First-principles data

N_O + F near the interface of amorphous HfO2 on amorphous In2O3, in the amorphous In2O3, 0.6 Å away from interface 1
functional: HSE
remark: one site in one model; its depth differs with its charge; this method missed its lab check
isotropic N-14 hyperfine coupling constant of the atom with the largest spin density, charge state -1: 28.2 MHz

HCOOH* dissociation to COOH* and H* on the Ru(10-15) surface with 1.8 preadsorbed EtCp ligands per nm², simulation cell of 1.69 nm² in the surface plane
functional: r2SCAN+rVV10//rev-vdW-DF2
remark: the same calculation in rev-vdW-DF2 missed its lab check on clean surfaces' barriers; any barrier to entering the layer is left out; the saddle is mainly another motion than the bond's breaking
E_a,app (from the gas-phase reactant): -1.39 eV

2nd intermediate of W-O scission in WO3 wet etching (etchant HF, water solvent, cluster model WO2(OH)-OWO2OH), 2 further explicit waters, etchant at 1 mol/L, a path on which the metal first binds the new group; at this point: with the bond whole and a new group other than water on the metal
functional: ωB97M-V/SMD//B3LYP-D4
bond order (Wiberg) of the W–O linkage to the departing fragment: 0.66
IAO charge on the central W atom: 2.12 e
IAO partial charge of the leaving oxygen atom: -0.81 e
Wiberg bond index of the newly formed W–F bond: 0.62

diamond cubic Si, Ta interstitial, charge state +2, 3 unpaired electrons
functional: r²SCAN
Ta self-force constant (same in all directions): 15.7 eV/Å²

indium zinc oxide (amorphous, 5 In per 1 Zn), O atom (bonded to 4 In; 3.92 Å from the defect) at an O vacancy holding one H (charge -1; as H on metal; the missing O was bonded to 3 In; nearest metals In at 1.8 Å, In at 2.1 Å, In at 2.4 Å, In at 3.4 Å and In at 3.6 Å)
functional: LAK on r2SCAN geometries
remark: such values missed their lab check; a learned potential made the glass; it may ionize in a larger cell; metals trap two of the electrons, and in HSE06 such forms are almost never as stable as charge +1
C_Q(¹⁷O): 1.99 MHz

amorphous InGaZnO_x (In/Ga/Zn molar ratio 5/1/3), O atom (bonded to 2 In and 2 Zn; 2.55 Å from the defect) (the lower in coupling of 2 such) at an O vacancy with one H 3.0 Å away (charge -1; as H on metal; the missing O was bonded to 1 Ga and 2 Zn; the metals nearest to the vacant site are Ga at 1.6 Å, Zn at 1.7 Å, Zn at 2.0 Å, Zn at 3.0 Å and Zn at 3.2 Å)
functional: LAK on r2SCAN geometries
remark: such values missed their lab check; a learned potential made the glass; it may ionize in a larger cell; metals trap two of the electrons, and in HSE06 such forms are almost never as stable as charge +1
C_Q(¹⁷O): 1.12 MHz

displacement of one H2O from [Ni(H2PO4)2(H2O)4] by H2PO4⁻ to yield [Ni(H2PO4)3(H2O)3]⁻ in water, ligand, in any protonation state: phosphate
functional: LC-ωPBE-D3(BJ)/SMD//B3LYP-D4 with no outer waters
remark: the same calculation in ωB97M-V/SMD missed its lab check; the method's mean absolute error on like measurements is 10.4 log units
log10 of the association constant at 25 °C: 3.6

bixbyite In2O3 (#206), F interstitial neighboring Hf at the In position, charge +1, spin 1/2, on the In site with 6 O at a mean 2.19 Å, about C1 symmetry, nucleus: Hf with 1 F at 2.07 Å and 6 O at 2.07 to 2.17 Å, part of the defect, 2.12 Å from the atom with the most spin
functional: PBEsol on HSE06 geometries
remark: a lower, rearranged state exists; the isotropic part lacks core polarization
¹⁷⁷Hf isotropic hyperfine parameter a_iso: -12.2 MHz
¹⁷⁷Hf anisotropic hyperfine parameter b (A∥ = a + 2b): -0.05 MHz

β-Si3N4(0001) with 6.0 NH2 and 6.0 NH per nm², band of the twist of CH2 bonded to C and N (mixed with the rock of CH3 bonded to C; one mode per cell) at the reacting site after the step N-Hf(NH2)(NEtMe)2* + NH3 → N-Hf(NH2)2(NEtMe)* + HNEtMe (earlier: Hf(NEtMe)4 binds at N-H and loses NEtMe as HNEtMe, then NH3 replaces the grafted group's NEtMe with NH2, releasing HNEtMe), 1.5 nm² cell
functional: GGA-PBEsol
remark: such values missed their lab check in r2SCAN+rVV10; the product may have lower forms
harmonic frequency: 1231 cm-1

orthorhombic hafnium oxide HfO2 (#29), Sc at the Hf position neighboring C at the O position, charge 0, spin 1/2, on the O site with 3 Hf at a mean 2.10 Å, about C1 symmetry, nucleus: Hf with 6 O at 2.08 to 2.31 Å and 1 C at 2.35 Å, 2.35 Å from the atom with the most spin
functional: DD-PBE0 on HSE06 geometries
remark: this charge is never the stable one; the electron may be partly the host's own; the isotropic part lacks core polarization
¹⁷⁷Hf isotropic hyperfine parameter a_iso: 98.9 MHz
¹⁷⁷Hf anisotropic hyperfine parameter b (A∥ = a + 2b): 7.58 MHz

C-type Sc2O3, H interstitial, overall spin moment 1 μB when the defect charge is 0, 0 μB when it is -1
functional: r2SCAN + one-dimensional multiphonon theory with HSE06 coupling
remark: one charge is never the lowest (negative U); from an extrapolated curve; other routes probably dominate; near or past the s-wave limit, so it only shows fast capture; depends on where the coupling is taken; such values missed their lab check badly, and real capture can be far faster
direct NMP hole capture cross section, 300 K, charge state -1: 1.4e-14 cm²

intermediate of the gas-phase abstraction MoO2Br2 + GeH3 → MoO2Br + GeH3Br, doublet, with both the old and the new bonds, off the path
functional: PW6B95-D3(BJ)//ωB97X-D3(BJ)
remark: not checked against measurements
ΔH_298 with respect to the isolated reactants: -66.8 kJ/mol

m-ZrO2, N at the O position neighboring Cl at the O position, charge +3, spin 1/2, on the O site with 3 Zr at a mean 2.09 Å and the O site with 3 Zr at a mean 2.09 Å, about C1 symmetry, nucleus: Zr with 7 O at 2.07 to 2.29 Å, 3.02 Å from the atom with the most spin
functional: HSE
remark: the isotropic part is numerically unsure by about 3 MHz; the isotropic part lacks core polarization
smallest-magnitude principal value of the ⁹¹Zr hyperfine tensor: -9.05 MHz
⁹¹Zr hyperfine interaction tensor eigenvalue of second-largest magnitude: -9.21 MHz
zirconium-91 principal hyperfine coupling (largest in magnitude): -14.5 MHz

a-SiO2 on a-InGaZnO4, O atom (bonded to 2 Ga at 1.81 to 1.85 Å and 2 Zn at 2.18 to 2.27 Å; 3.3 Å from the defect's centre; 3.5 Å into the amorphous InGaZnO4 from the interface) at an O vacancy with added Cl (charge +1; 2.5 Å into the amorphous InGaZnO4 from the interface) in a stack
functional: r2SCAN ΔSCF on HSE06 geometries
remark: atoms' shifts narrowly missed their lab check; one small model of the interface; includes a wider rearrangement of the stack
O 1s BE shift vs. the same atom without the defect: 0.45 eV

cubic cadmium selenide CdSe (#216), (111) surface, step-cut slab, t = 21.2 Å, 2D cell parameters 8.67 Å, 8.67 Å and 60°, on one side, Cd at 1.68 Å inward of the atom nearest the vacuum
functional: r²SCAN
remark: may depend on the slab's thickness
q_Bader: 0.87 e
nearest Cd–Se separation: 2.685 Å

α-quartz SiO2(0001) with 9.7 geminal silanols per nm², after 6.3 exchanges per nm² of OH for F, one impact of a neutral 50 eV Ar atom, incident along the normal, aimed at a point 0.1 Å from the highest Si atom, on a line that passes 1.10 Å from F 0.1 Å above the top and 1.50 Å from O 0.4 Å below the top, slab at 0 K, depths below the host's highest atom, negative above it
functional: r2SCAN molecular dynamics
remark: one trajectory, not a mean
E_k(slab) after 0.8 fs: 0.00 eV
E_k(slab) after 5 fs: 0.00 eV
E_k(slab) after 9.2 fs: 0.03 eV
E_k(slab) after 13.6 fs: 1.06 eV
E_k(slab) after 18.6 fs: 9.87 eV
E_k(slab) after 22.2 fs: 18.76 eV

reactant complex (RC) for the abstraction Al(CH3)3(g) + O(g) → Al(CH2)(CH3)2(g) + OH(g), triplet state
functional: ωB97X-D3(BJ)
scissile C–H bond distance: 1.09 Å
Mayer bond order of the reaction's scissile C–H bond: 0.95
distance between the O and H atoms that become bonded in the reaction: 3.10 Å
Mayer bond order of the O–H bond formed in the reaction: 0.00

third transition state in the aqueous cleavage of the Si-O bond of Si(NH2)2(OH)-OSiH3 (a cluster model of silicon oxynitride) by H3PO4 with H3O⁺, 3 further explicit waters, etchant at 1 mol/L, its parts already together, associative path; at this point: H transfer
functional: B3LYP-D4/C-PCM
Si(central)–O(leaving) bond length: 1.629 Å
imaginary frequency magnitude: 914 cm-1

regular Al-O bond near the interface of Al2O3 on As-terminated In0.5Ga0.5As(001), 1.0 Å into the amorphous Al2O3 from interface 1, the upper As-terminated (001) face of In0.5Ga0.5As against Al2O3, total charge 0, reaction: Al-O + HCl → Al-Cl + H-O
functional: HSE
remark: one path at one site in one model; the bonds that change differ from those named; an end point may not be fully relaxed; the path dips below its start; not checked against measurements
E_FS − E_IS: -0.52 eV

the aqueous equilibrium [Au(C3H4N2)(H2O)]⁺ ⇌ [Au(C3H4N2)(OH)] + H⁺, ligand, in any protonation state: imidazole
functional: r2SCAN-D4/SMD//B3LYP-D4 with no outer waters and a literature proton hydration energy
remark: the same calculation in ωB97M-V/SMD missed its lab check; the method's mean absolute error on like measurements is 4.0 log units
negative base-10 logarithm of the acid dissociation constant at 25 °C: 2.5

rutile SnO2 (P42/mnm), Mo on Sn's site, charge 0, spin 1, about C2h symmetry, nucleus: O with 2 Sn at 2.05 to 2.06 Å and 1 Mo at 2.06 Å, 2.06 Å from the atom with the most spin, mean of 2 alike
functional: HSE
smallest-magnitude principal value of the ¹⁷O hyperfine tensor: 2.07 MHz
¹⁷O A-tensor eigenvalue of intermediate magnitude: -3.78 MHz
oxygen-17 hyperfine interaction tensor eigenvalue farthest from zero: 5.18 MHz
core-polarization contribution to the ¹⁷O isotropic hyperfine coupling constant: 1.75 MHz

amorphous InGaZnO_x (In/Ga/Zn molar ratio 3/2/1), O atom (neighbours Ga at 1.90 Å (which has 5 O), Zn at 1.99 Å (5 O), In at 2.10 Å (6 O); 2.47 Å from the defect) at an O vacancy (charge 0; the missing O was bonded to 1 In and 2 Ga; nearest metals Ga at 1.5 Å, Ga at 1.7 Å, In at 2.7 Å, Ga at 3.3 Å and Zn at 3.6 Å), 1 eV line broadening, absolute energy scale set by the measured peak of ZnO
functional: LAK with a full core hole on r2SCAN geometries
remark: such values missed their lab check; a learned potential made the glass
oxygen K-edge photoabsorption onset (defined by σ reaching 0.25 Mb): 531.53 eV
centroid energy of the O K-edge absorption spectrum between 528 and 548 eV: 538.37 eV
E_peak (O K-edge XAS, peak 1 of 2): 534.3 eV
position of the 2nd of 2 oxygen K-edge absorption peaks: 539.3 eV

bare Cu(111), C atom (in C11H10Co2O5; bonded to H, C and 2 Co) of the adsorbed product of the step CCTBA → CO* + C11H10Co2O5* (CCTBA dissociates at its Co-C bond), coverage 1.14 per nm²
functional: r2SCAN ΔSCF on r2SCAN+rVV10 geometries
remark: its lab check passed, but had no case like this; the product may have lower forms
binding energy of the C 1s photoemission line (zero at the Fermi level, calibrated using one measured line): 283.77 eV

(010) facet of YF3, reaction Y* + 3 F* + 2 PMe3(g) → Y vacancy + YF3(PMe3)2(g) at a top Y atom (originally bonded to 8 F), lateral cell area of 1.66 nm²
functional: r2SCAN+rVV10
remark: not checked against measurements
overall energy of reaction per atom etched: 4.43 eV